Simulation summary

Ti₂N (space group P4₂/mnm), Sb diffusing by the vacancy mechanism, replacing titanium, with a titanium-site vacancy as its partner by r²SCAN → magnetic moment of Sb (in the lowest state) 0 μB, relaxation volume (in the lowest state) 3.6 Å³, shortest Sb-N distance (in the lowest state) 2.65 Å, shortest Sb-Ti distance (in the lowest state) 2.75 Å